Simulation summary

crystal	space group	case	functional	remark	result
Ti5Mo	P-1, triclinic	neutral Ti monovacancy (13-fold site), calculated in a cell of 36 atoms	r2SCAN	-	mean density of states in a window of roughly ±0.4 eV centred on E_F 1.200 states/eV per atom
Ta2MoS5Se	Cm, monoclinic	freestanding sheet, number of layers: 2	r2SCAN+D3(BJ)	doubtful	work function 5.99 eV
Ba3GeO	Pnma, orthorhombic	(100) facet, film thickness 3.8 Å	SOGGA	doubtful: it includes the strain energy of another functional's geometry	surface energy 0.56 J/m²
TaSn2S4Se2	Cm, monoclinic	freestanding sheet, number of layers: 2	MS-PBEl	doubtful	work function 5.31 eV
SrPdRuGe2	I-4m2, tetragonal	(100) facet, film thickness 6.3 Å	r2SCAN+SOC	-	mean density of states in a window of roughly ±0.2 eV centred on E_F 0.548 states/eV per atom
Mg2Zn3S5	I-4m2, tetragonal	-	LDA	doubtful: it includes the strain energy of another functional's geometry	enthalpy of formation -1.12 eV atom⁻¹
Rb2PdP2	Cmcm	neutral P-on-Pd antisite, 30-atom cell, from the pure elements	LDA	doubtful: it includes the strain energy of another functional's geometry	formation energy E_f 1.83 eV
HfTa4Nb5	P4/mmm, tetragonal	(101) facet, film thickness 6.4 Å	rev-vdW-DF2	-	mean density of states in a window of roughly ±0.2 eV centred on E_F 1.221 states/eV per atom